P2ScY (space group P4/mmm, #123); PET-OMAD-S (machine-learned potential); Hill shear modulus: 57.68 GPa; Hill-averaged Young's modulus: 142.3 GPa; highest Gamma-point phonon wavenumber of the calculated cell: 334.4 cm-1; ΔE_mix vs. Fm-3m ScP and Fm-3m YP: 50.69 meV per atom; VRH Poisson's ratio: 0.233; polycrystalline longitudinal elastic wave velocity v_l: 6.413 km s⁻¹
Hf2N2S (space group Immm, #71), in the Hf2N2Se lattice; HSE03; calculated minimum direct band gap: 2.987 eV
As2OSe2 (space group C2/m, #12); LDA; mean atomic volume: 20 Å^3/atom
ScZr4Tl (space group Cmmm); r2SCAN; formation energy per atom: -0.1 eV/atom